Simulation summary

We ran ωB97M-V//ωB97X-D3(BJ) on the gas-phase dissociative ionization e⁻ + NMe2Pr → nPr + NMe2⁺ (rearranged) + 2 e⁻ (parent molecule: N,N-dimethylpropylamine) and found that its thermodynamic threshold energy at 0 K is 9.03 eV.
We ran PBE0-D3(BJ)//ωB97X-D3(BJ) on the gas-phase dissociative electron attachment e⁻ + Ge(hmds)(OH) → Ge(OH) + hmds⁻ (hmds: bis(trimethylsilyl)amido) (remark: not checked against measurements) and found that its thermodynamic threshold energy at 0 K is 1.37 eV.
We ran B2GP-PLYP-D3(BJ)//ωB97X-D3(BJ) on the gas-phase ion-pair formation e⁻ + Ti(SiMe3)(OMe)3 → Ti(SiMe3)(OMe)2⁺ (rearranged) + OCH3⁻ + e⁻ (remark: not checked against measurements) and found that its thermodynamic threshold energy at 0 K is 8.85 eV.
When the gas-phase dissociative ionization e⁻ + PdMe2(PMe3) → PdMe2 + PMe3⁺ + 2 e⁻ is calculated with ωB97M-V//ωB97X-D3(BJ) (remark: not checked against measurements), the thermodynamic threshold energy at 0 K is 9.07 eV.
When the gas-phase ion-pair formation e⁻ + ScH(iPr)2 → ScH(iPr)⁺ + iPr⁻ + e⁻ is calculated with ωB97M-V//ωB97X-D3(BJ) (remark: not checked against measurements), the thermodynamic threshold energy at 0 K is 8.56 eV.
We ran CCSD(T)//ωB97X-D3(BJ) on the gas-phase dissociative electron attachment e⁻ + Mo(NMe2)2 → Mo(NMe2) + NMe2⁻ (remark: not checked against measurements) and found that its thermodynamic threshold energy at 0 K is 2.85 eV.
We ran ωB97M-V//ωB97X-D3(BJ) on the gas-phase dissociative ionization e⁻ + Ga(OH)(Me-amd)2 → Ga(OH)(Me-amd) + Me-amd⁺ (rearranged) + 2 e⁻ (Me-amd: N,N'-dimethylacetamidinato) (remark: not checked against measurements) and found that its thermodynamic threshold energy at 0 K is 11.88 eV.
We ran r2SCAN-D4//ωB97X-D3(BJ) on the gas-phase ion-pair formation e⁻ + PtCl2(tmeda) → PtCl2⁻ + tmeda⁺ + e⁻ (tmeda: tetramethylethylenediamine) (remark: not checked against measurements) and found that its thermodynamic threshold energy at 0 K is 6.46 eV.
We ran PBE0-D3(BJ)//ωB97X-D3(BJ) on the gas-phase dissociative ionization e⁻ + Hdmae → NMe2⁺ (rearranged) + CH2CH2OH + 2 e⁻ (parent molecule: 2-dimethylaminoethanol) and found that its thermodynamic threshold energy at 0 K is 9.13 eV.
We ran ωB97M-V//ωB97X-D3(BJ) on the gas-phase ion-pair formation e⁻ + AlCl(NMe2)2 → AlCl(NMe2)⁻ + NMe2⁺ (rearranged) + e⁻ (remark: not checked against measurements) and found that its thermodynamic threshold energy at 0 K is 7.88 eV.
We ran PBE0-D3(BJ)//ωB97X-D3(BJ) on the gas-phase ion-pair formation e⁻ + CrO2(OH)(OiPr) → CrO2(OiPr)⁺ (rearranged) + OH⁻ + e⁻ (remark: not checked against measurements) and found that its thermodynamic threshold energy at 0 K is 10.01 eV.
When the gas-phase dissociative ionization e⁻ + HfF(NMe2) → HfF + NMe2⁺ (rearranged) + 2 e⁻ is calculated with B2GP-PLYP-D3(BJ)//ωB97X-D3(BJ) (remark: not checked against measurements), the thermodynamic threshold energy at 0 K is 9.76 eV.
We ran B2GP-PLYP-D3(BJ)//ωB97X-D3(BJ) on the gas-phase dissociative electron attachment e⁻ + PMe2(NEtMe) → PMe(NEtMe)⁻ + CH3 (remark: not checked against measurements) and found that its thermodynamic threshold energy at 0 K is 2.43 eV.
When the gas-phase ion-pair formation e⁻ + Ni(vtms)(CO)3 → Ni(vtms)(CO)2⁻ + CO⁺ + e⁻ (vtms: vinyltrimethylsilane) is calculated with r2SCAN-D4//ωB97X-D3(BJ) (remark: not checked against measurements; the double hybrid and the other functionals disagree), the thermodynamic threshold energy at 0 K is 14.00 eV.
We ran ωB97M-V//ωB97X-D3(BJ) on the gas-phase ion-pair formation e⁻ + Co(NH2)(iPr-amd) → Co(NH2)⁻ + iPr-amd⁺ (rearranged) + e⁻ (iPr-amd: N,N'-diisopropylacetamidinato) (remark: not checked against measurements) and found that its thermodynamic threshold energy at 0 K is 8.59 eV.
When electron-impact dissociative ionization of gaseous PdF(acac) to neutral PdF and a rearranged acac⁺ cation, with 2 electrons leaving (acac: acetylacetonato) is calculated with r2SCAN-D4//ωB97X-D3(BJ) (remark: not checked against measurements), the thermodynamic threshold energy at 0 K is 11.62 eV.
When the gas-phase dissociative electron attachment e⁻ + AsMe2(SiMe3) → AsMe2 + SiMe3⁻ is calculated with PBE0-D3(BJ)//ωB97X-D3(BJ) (remark: not checked against measurements), the thermodynamic threshold energy at 0 K is 2.06 eV.
We ran CCSD(T)//ωB97X-D3(BJ) on the gas-phase dissociative ionization e⁻ + SeH(NEt2) → SeH⁺ + NEt2 + 2 e⁻ (remark: not checked against measurements) and found that its thermodynamic threshold energy at 0 K is 11.78 eV.
When the gas-phase ion-pair formation e⁻ + Hf(NMe2)3(NSi2H6) → Hf(NMe2)2(NSi2H6)⁺ (rearranged) + NMe2⁻ + e⁻ is calculated with B2GP-PLYP-D3(BJ)//ωB97X-D3(BJ) (remark: not checked against measurements), the thermodynamic threshold energy at 0 K is 8.68 eV.
When the SiH₃⁻ + TaCl₄ fragmentation channel in DEA to gaseous Ta(SiH₃)Cl₄ is calculated with CCSD(T)//ωB97X-D3(BJ) (remark: not checked against measurements), the thermodynamic threshold energy at 0 K is 0.54 eV.
When the gas-phase dissociative electron attachment e⁻ + TaF4(NiPr2) → TaF3(NiPr2) + F⁻ is calculated with PBE0-D3(BJ)//ωB97X-D3(BJ) (remark: not checked against measurements), the thermodynamic threshold energy at 0 K is 2.64 eV.
When the gas-phase dissociative electron attachment e⁻ + Zr(NMe2)3(O2CH) → Zr(NMe2)3⁻ + O2CH is calculated with PBE0-D3(BJ)//ωB97X-D3(BJ) (remark: not checked against measurements), the thermodynamic threshold energy at 0 K is 5.38 eV.
We ran r2SCAN-D4//ωB97X-D3(BJ) on the gas-phase dissociative electron attachment e⁻ + CrCp(CO)(NO) → Cr(CO)(NO)⁻ + Cp (remark: not checked against measurements; a ground state's spin is unsure) and found that its thermodynamic threshold energy at 0 K is 2.88 eV.
We ran CCSD(T)//ωB97X-D3(BJ) on the gas-phase ion-pair formation e⁻ + Ni(CO)3(PH3) → Ni(CO)2(PH3)⁻ + CO⁺ + e⁻ (remark: not checked against measurements; some of this molecule's thresholds have a large triples correction) and found that its thermodynamic threshold energy at 0 K is 14.79 eV.
When the gas-phase dissociative electron attachment e⁻ + PtCl2(tmeda) → PtCl(tmeda) + Cl⁻ (tmeda: tetramethylethylenediamine) is calculated with ωB97M-V//ωB97X-D3(BJ) (remark: not checked against measurements), the thermodynamic threshold energy at 0 K is 0.45 eV.
When the gas-phase ion-pair formation e⁻ + CoCp(C2Me2) → Co(C2Me2)⁺ + Cp⁻ + e⁻ (C2Me2: 2-butyne) is calculated with r2SCAN-D4//ωB97X-D3(BJ) (remark: not checked against measurements; a ground state's spin is unsure), the thermodynamic threshold energy at 0 K is 8.40 eV.
We ran r2SCAN-D4//ωB97X-D3(BJ) on the gas-phase dissociative electron attachment e⁻ + MgCp(NHtBu) → MgCp⁻ + NHtBu (remark: not checked against measurements) and found that its thermodynamic threshold energy at 0 K is 2.32 eV.
We ran B2GP-PLYP-D3(BJ)//ωB97X-D3(BJ) on the gas-phase dissociative electron attachment e⁻ + Pd(OH)(Me-amd) → Pd(Me-amd)⁻ (rearranged) + OH (Me-amd: N,N'-dimethylacetamidinato) (remark: not checked against measurements) and found that its thermodynamic threshold energy at 0 K is 1.62 eV.
When the gas-phase ion-pair formation e⁻ + TeMePh → TeMe⁻ + Ph⁺ + e⁻ is calculated with PBE0-D3(BJ)//ωB97X-D3(BJ) (remark: not checked against measurements), the thermodynamic threshold energy at 0 K is 9.29 eV.
When the gas-phase ion-pair formation e⁻ + MnCp(CO)2(N2) → MnCp(CO)2⁻ + N2⁺ + e⁻ is calculated with r2SCAN-D4//ωB97X-D3(BJ) (remark: not checked against measurements; the double hybrid and the other functionals disagree), the thermodynamic threshold energy at 0 K is 15.22 eV.
We ran B2GP-PLYP-D3(BJ)//ωB97X-D3(BJ) on the gas-phase ion-pair formation e⁻ + MgCp(tBu) → Mg(tBu)⁺ + Cp⁻ + e⁻ (remark: not checked against measurements) and found that its thermodynamic threshold energy at 0 K is 7.90 eV.
We ran PBE0-D3(BJ)//ωB97X-D3(BJ) on the gas-phase dissociative electron attachment e⁻ + MnEt(CO)4 → Mn(CO)4 + C2H5⁻ (remark: not checked against measurements; the double hybrid and the other functionals disagree; a ground state's spin is unsure) and found that its thermodynamic threshold energy at 0 K is 2.78 eV.